Computed values

GaZnAu4Ce (space group P4_2/mmc) was studied in OFR2 (remark: doubtful: it includes the strain energy of another functional's geometry), where its energy relative to the I-4m2 order equals 1.462 meV/atom. Within OFR2, NiFeCaSi2 (space group F222) (remark: doubtful: it includes the strain energy of another functional's geometry) is found to have an energy relative to the I-4m2 order of -2.177 meV/atom. RbNaCdTe2 (space group Cm) was studied in hybrid DFT (HSE06) (remark: doubtful: it includes the strain energy of another functional's geometry), where its energy relative to the I-4m2 order equals 2.441 meV/atom. CdLiCsSe2 (space group P2/c) was studied in DFT (LDA) (remark: doubtful: it includes the strain energy of another functional's geometry), where its energy relative to the I-4m2 order equals 12.16 meV/atom. CaAgZnSi2 (space group F222) (F222 order) was studied in AM05 (remark: doubtful: it includes the strain energy of another functional's geometry), where its energy relative to the I-4m2 order equals -0.899 meV/atom. GeSc2S4 (space group Fmmm) was studied in MS2 (remark: doubtful: it includes the strain energy of another functional's geometry), where its energy relative to the I-4m2 order equals 53.35 meV/atom. CsRbAg2Br6 (space group P4/mmm) (P4/mmm order with 67% unlike pairs) was studied in TM (remark: doubtful: it includes the strain energy of another functional's geometry), where its energy relative to the I-4m2 order equals -0.791 meV/atom. RuMnLaP2 (space group F222) was studied in vdW-DF-C09 (remark: doubtful: it includes the strain energy of another functional's geometry), where its energy relative to the I-4m2 order equals -22.59 meV/atom. Within optB88-vdW, Sc4SiPS2 (space group Cmme) (remark: doubtful: it includes the strain energy of another functional's geometry) is found to have an energy relative to the I-4m2 order of 2.334 meV/atom. CoFeBaP2 (space group F222) was studied in hybrid DFT (HSE06) (remark: doubtful: it includes the strain energy of another functional's geometry), where its energy relative to the I-4m2 order equals 1.708 meV/atom. Within hybrid DFT (HSE06), CuRuCaSi2 (space group C2) (remark: doubtful: it includes the strain energy of another functional's geometry) is found to have an energy relative to the I-4m2 order of -55.13 meV/atom. CsKCuBrCl6 (space group P4/nmm) was studied in hybrid DFT (HSE06), where its energy relative to the I-4m2 order equals -2.780 meV/atom. Within GAM, CoPdZrSi2 (space group C2) (remark: doubtful: it includes the strain energy of another functional's geometry) is found to have an energy relative to the I-4m2 order of -23.88 meV/atom. RhFeSrAs2 (space group C2) was studied in HISS (remark: doubtful: it includes the strain energy of another functional's geometry), where its energy relative to the I-4m2 order equals -21.88 meV/atom. Within BEEF-vdW, Ga2In2BAs5 (space group C2) (remark: doubtful: it includes the strain energy of another functional's geometry) is found to have an energy relative to the I-4m2 order of -0.787 meV/atom. RhFeCaP2 (space group C2) was studied in HSEsol (remark: doubtful: it includes the strain energy of another functional's geometry), where its energy relative to the I-4m2 order equals -28.71 meV/atom.